Simulation summary

A N-for-O substitution adjacent to a Li-for-Zn substitution in monoclinic InGaZnO4 in P2/m (ordered cations, at the O site with nearest neighbours 2 Ga + 2 Zn (d_avg = 2.03 Å), spin moment 1 μB in the -1 charge state and 0 μB in the -2 charge state) was studied in HSE06 + one-dimensional multiphonon theory (remark: the pair isn't bound at some charges; from an extrapolated curve; other routes probably dominate; depends on where the coupling is taken; such values missed their lab check badly, and real capture can be far faster), where its direct multiphonon capture cross-section at 300 K (hole capture at charge -2) equals 6.3e-19 cm², its direct multiphonon capture cross-section at 150 K (hole capture at charge -2) equals 9.2e-20 cm², its direct multiphonon capture cross-section at 450 K (hole capture at charge -2) equals 3.5e-18 cm², its direct multiphonon capture coefficient at 300 K (hole capture at charge -2) equals 5.1e-12 cm³/s and its activation energy of the capture cross-section near 300 K (hole capture at charge -2) equals 0.10 eV.
C on Si's site next to Ti on Si's site in beta-Si3N4 in P63/m (net spin 0 μB at charge 0 and 1 μB at charge -1, in a metastable form at charge -1) was studied in DD-r2SCAN + one-dimensional multiphonon theory with HSE06 coupling (remark: such values missed their lab check badly, and real capture can be far faster), where its direct multiphonon capture cross-section at 300 K (electron capture at charge 0) equals 4.8e-23 cm².
A Be-for-Al substitution in alpha-Al2O3 in R-3c (total magnetic moment 3 μB for q = +2 and 2 μB for q = +1) was studied in HSE06 + one-dimensional multiphonon theory (remark: the spin is unsure; such values missed their lab check badly, and real capture can be far faster), where its direct multiphonon capture cross-section at 300 K (hole capture at charge +1) equals 2.6e-19 cm², its direct multiphonon capture cross-section at 150 K (hole capture at charge +1) equals 1.7e-20 cm², its direct multiphonon capture cross-section at 450 K (hole capture at charge +1) equals 1.3e-18 cm², its direct multiphonon capture coefficient at 300 K (hole capture at charge +1) equals 2.1e-12 cm³/s and its activation energy of the capture cross-section near 300 K (hole capture at charge +1) equals 0.10 eV.
Within HSE06 + one-dimensional multiphonon theory, a Sb-for-La substitution in A-type La2O3 (M_tot = 1 μ_B at q = -1, M_tot = 0 μ_B at q = -2, metastable state at q = -2) (remark: one charge is never the lowest (negative U); such values missed their lab check badly, and real capture can be far faster) is found to have a direct multiphonon capture cross-section at 300 K (electron capture at charge -1) of 4.2e-17 cm², a direct multiphonon capture cross-section at 150 K (electron capture at charge -1) of 1.9e-17 cm², a direct multiphonon capture cross-section at 450 K (electron capture at charge -1) of 5.5e-17 cm², a direct multiphonon capture coefficient at 300 K (electron capture at charge -1) of 4.9e-10 cm³/s and an activation energy of the capture cross-section near 300 K (electron capture at charge -1) of 0.02 eV.
A missing O atom adjacent to a N-for-O substitution in beta-Ga2O3 (at O sites with 4 Ga neighbors (average 2.01 Å) and 3 Ga neighbors (average 1.87 Å), spin moment 1 μB in the 0 charge state and 0 μB in the -1 charge state, with the 0 charge state in a metastable structure) was studied in r2SCAN + one-dimensional multiphonon theory with HSE06 coupling (remark: one charge is never the lowest (negative U); such values missed their lab check badly, and real capture can be far faster), where its direct multiphonon capture cross-section at 300 K (electron capture at charge 0) equals 7.6e-14 cm².
A vacancy of O next to interstitial H in monoclinic HfO2 in P21/c (on the O site with 4 Hf neighbours at a mean 2.20 Å, net spin 1 μB at charge 0 and 0 μB at charge -1, in a metastable form at charge 0) was studied in r2SCAN + one-dimensional multiphonon theory with HSE06 coupling (remark: one charge is never the lowest (negative U); one vibration describes it poorly; from an extrapolated curve; other routes probably dominate; such values missed their lab check badly, and real capture can be far faster), where its direct multiphonon capture cross-section at 300 K (electron capture at charge 0) equals 1.5e-19 cm².
Within HISS + one-dimensional multiphonon theory with HSE06 coupling, a Ru interstitial in 4H-SiC (M_tot = 1 μ_B at q = +1, M_tot = 0 μ_B at q = 0, metastable state at q = +1) (remark: one charge is never the lowest (negative U); other routes probably dominate; such values missed their lab check badly, and real capture can be far faster) is found to have a direct multiphonon capture cross-section at 300 K (electron capture at charge +1) of 1.2e-19 cm².
Within HISS + one-dimensional multiphonon theory with HSE06 coupling, a missing As atom adjacent to a N-for-As substitution in GaAs (total magnetic moment 0 μB for q = +1 and 1 μB for q = 0) (remark: one charge is never the lowest (negative U); from an extrapolated curve; such values missed their lab check badly, and real capture can be far faster) is found to have a direct multiphonon capture cross-section at 300 K (electron capture at charge +1) of 2.4e-13 cm².
A missing N atom adjacent to a Mg-for-Ga substitution in GaN (total magnetic moment 1 μB for q = +1 and 0 μB for q = 0) was studied in DD-r2SCAN + one-dimensional multiphonon theory with HSE06 coupling (remark: one charge is never the lowest (negative U); from an extrapolated curve; such values missed their lab check badly, and real capture can be far faster), where its direct multiphonon capture cross-section at 300 K (hole capture at charge 0) equals 3.7e-15 cm².
Within r2SCAN + one-dimensional multiphonon theory with HSE06 coupling, a Mn interstitial adjacent to a Ga substitutional in Si (total magnetic moment 5 μB for q = +1 and 4 μB for q = 0) (remark: the carrier changes its orbital on the way; other routes probably dominate; such values missed their lab check badly, and real capture can be far faster) is found to have a direct multiphonon capture cross-section at 300 K (hole capture at charge 0) of 4.4e-20 cm².
Within DD-r2SCAN + one-dimensional multiphonon theory with HSE06 coupling, Co on Ti's site in anatase TiO2 in I41/amd (net spin 3 μB at charge +2 and 2 μB at charge +1, in a metastable form at charge +1) (remark: the same atoms are lower as another defect; the spin is unsure; the carrier changes its orbital on the way; the host also self-traps holes; from an extrapolated curve; such values missed their lab check badly, and real capture can be far faster) is found to have a direct multiphonon capture cross-section at 300 K (hole capture at charge +1) of 6.7e-16 cm².
Within HISS + one-dimensional multiphonon theory with HSE06 coupling, an O self-interstitial in ordered Hf0.5Zr0.5O2 in Pc (total magnetic moment 1 μB for q = -1 and 0 μB for q = -2) (remark: one charge is never the lowest (negative U); the host also self-traps holes; from an extrapolated curve; near or past the s-wave limit, so it only shows fast capture; depends on where the coupling is taken; such values missed their lab check badly, and real capture can be far faster) is found to have a direct multiphonon capture cross-section at 300 K (hole capture at charge -2) of 2.4e-14 cm².
Within HISS + one-dimensional multiphonon theory with HSE06 coupling, a P substitutional adjacent to a C substitutional in Ge (total magnetic moment 0 μB for q = +1 and 1 μB for q = 0) (remark: a lower electronic state was found; the pair isn't bound at some charges; one vibration describes it poorly; other routes probably dominate; such values missed their lab check badly, and real capture can be far faster) is found to have a direct multiphonon capture cross-section at 300 K (hole capture at charge 0) of 2.4e-20 cm².